Q: What does r2SCAN meta-GGA give for CrY2S4 in Pca21, no. 29?
A: The electron mass (along b) is 0.37 m_e, the electron mass (along a) is 1.1 m_e and the electron mass (along c) is 1.2 m_e.

Q: What does r²SCAN+rVV10 give for Bi2MnTe4 (manganese bismuth telluride) in R-3m, no. 166?
A: The electron mass (in the ab plane) is 0.31 m_e and the electron mass (along c) is 1.0 m_e.

Task: estimate the r²SCAN+rVV10 result for NaTcCl4 in P-1.
Answer: electron mass (at 9° from the normal to the bc plane) 5.8 m_e, electron mass (at 16° from c) 8.8 m_e and electron mass (at 8° from b) 32 m_e

Task: estimate the r²SCAN+U result for Fe4Mn9O24 in Cm, no. 8.
Answer: electron mass (along c) 1.9 m_e, electron mass (along b) 2.1 m_e and electron mass (normal to the bc plane) 43 m_e

Q: What does r²SCAN+U+rVV10 give for Sn2MnI6 in P-31m, no. 162?
A: The electron mass (in the ab plane) is 0.36 m_e and the electron mass (along c) is 1.6 m_e.

Task: estimate the r2SCAN meta-GGA result for Ca3BN3 in P4/mmm, no. 123.
Answer: electron mass (in the ab plane) 0.51 m_e and electron mass (along c) 0.31 m_e

Task: estimate the r²SCAN+rVV10 result for PaBi2K2S6 in C2/m, no. 12.
Answer: electron mass (along a) 0.72 m_e, electron mass (along b) 1.2 m_e and electron mass (normal to the ab plane) 50 m_e

Q: What does r²SCAN+rVV10 give for CsBaAs in Pnma?
A: The electron mass (along c) is 0.44 m_e, the electron mass (along a) is 0.57 m_e and the electron mass (along b) is 0.66 m_e.

Task: estimate the r²SCAN+rVV10 result for ordered FrGa0.5Al0.5Se2 in C2, no. 5.
Answer: electron mass (at 9° from the normal to the ab plane) 0.25 m_e, electron mass (at 9° from a) 0.29 m_e and electron mass (along b) 0.37 m_e

Task: estimate the r²SCAN+U+rVV10 result for KMgCoCl5 in C2/c.
Answer: electron mass (along c) 36 m_e

Task: estimate the r²SCAN+rVV10 result for InLiNaBr3 in P21/m, no. 11.
Answer: electron mass (along b) 0.42 m_e, electron mass (at 2° from [101]) 0.53 m_e and electron mass (at 3° from [10−1]) 1.8 m_e

Q: What does r²SCAN+U+rVV10 give for α-cobalt(II) iodide?
A: The electron mass (in the ab plane) is 8.2 m_e.

Q: What does r²SCAN+rVV10 give for LuLi3Br6 in C2/c, no. 15?
A: The electron mass (at 5° from a) is 1.1 m_e, the electron mass (along b) is 1.2 m_e and the electron mass (at 5° from the normal to the ab plane) is 1.3 m_e.

Task: estimate the r2SCAN meta-GGA result for MnEuOS in P63mc, no. 186.
Answer: electron mass (in the ab plane) 2.1 m_e and electron mass (along c) 1.1 m_e

Q: What does r²SCAN+rVV10 give for BiMgRb in P4/nmm, no. 129?
A: The electron mass (in the ab plane) is 0.097 m_e and the electron mass (along c) is 0.12 m_e.

Q: What does r²SCAN+rVV10 give for Ca2Ag3Cl8 in C2/m?
A: The electron mass (along b) is 1.7 m_e and the electron mass (at 19° from [101]) is 32 m_e.

Task: estimate the r2SCAN meta-GGA result for KPO2F2 (potassium difluorophosphate) in Pnma, no. 62.
Answer: electron mass (along a) 0.54 m_e, electron mass (along c) 0.58 m_e and electron mass (along b) 0.60 m_e

Task: estimate the r²SCAN+U result for CrPbLiO4 in Imma, no. 74.
Answer: electron mass (along b) 0.59 m_e, electron mass (along a) 0.65 m_e and electron mass (along c) 0.70 m_e

Q: What does r²SCAN+U give for spiroffite-type Co2Te3O8?
A: The electron mass (at 5° from a) is 1.7 m_e, the electron mass (along b) is 2.4 m_e and the electron mass (at 5° from the normal to the ab plane) is 7.4 m_e.

Task: estimate the r²SCAN+U result for FeSe2O6 in P21/c, no. 14.
Answer: electron mass (at 7° from c) 2.1 m_e, electron mass (at 7° from the normal to the bc plane) 2.5 m_e and electron mass (along b) 2.7 m_e

Task: estimate the r²SCAN+rVV10 result for CsLiPuCl4 in P21/m.
Answer: electron mass (along b) 10 m_e

Task: estimate the r²SCAN+U result for CrNaF4 in P21/c, no. 14.
Answer: electron mass (along c) 1.5 m_e and electron mass (along b) 1.6 m_e

Task: estimate the r2SCAN meta-GGA result for Na5CuO2(CO3) in Pmm2.
Answer: electron mass (along b) 0.56 m_e, electron mass (along a) 0.86 m_e and electron mass (along c) 0.99 m_e

Q: What does r²SCAN+U give for Na3TiCl6 (sodium hexachlorotitanate(III)) in P21/c, no. 14?
A: The electron mass (at 4° from c) is 5.6 m_e, the electron mass (at 4° from the normal to the bc plane) is 8.3 m_e and the electron mass (along b) is 12 m_e.

Task: estimate the r2SCAN meta-GGA result for Na2TaPN4 in I-4.
Answer: electron mass (in the ab plane) 1.1 m_e and electron mass (along c) 1.1 m_e

Task: estimate the r²SCAN+U result for PtNi3Mg3O8 in R-3m, no. 166.
Answer: electron mass (in the ab plane) 0.90 m_e and electron mass (along c) 0.89 m_e

Q: What does r²SCAN+rVV10 give for Sr8As5Br in I-4, no. 82?
A: The electron mass (in the ab plane) is 0.65 m_e and the electron mass (along c) is 0.17 m_e.

Q: What does r2SCAN meta-GGA give for Ga2ZnTeS3 in P1, no. 1?
A: The electron mass (at 7° from [11−1]) is 0.21 m_e, the electron mass (at 4° from [1−10]) is 0.24 m_e and the electron mass (at 6° from [111]) is 0.29 m_e.

Q: What does r²SCAN+rVV10 give for CdCaI4 in C2/m, no. 12?
A: The electron mass (at 6° from c) is 0.40 m_e, the electron mass (along b) is 0.55 m_e and the electron mass (at 6° from the normal to the bc plane) is 2.1 m_e.

Q: What does r²SCAN+rVV10 give for BaB2Te2S6 in P-1?
A: The electron mass (at 12° from a) is 0.85 m_e, the electron mass (at 2° from c) is 1.6 m_e and the electron mass (at 3° from the normal to the ac plane) is 7.9 m_e.

Q: What does r²SCAN+rVV10 give for AlCuIBr3 in P1, no. 1?
A: The electron mass (at 18° from [110]) is 0.34 m_e, the electron mass (at 21° from the normal to the ab plane) is 0.36 m_e and the electron mass (at 13° from [1−10]) is 0.38 m_e.

Q: What does r2SCAN meta-GGA give for ScYSi2O7 in C2, no. 5?
A: The electron mass (at 13° from [101]) is 1.9 m_e, the electron mass (along b) is 2.1 m_e and the electron mass (at 8° from [10−1]) is 2.7 m_e.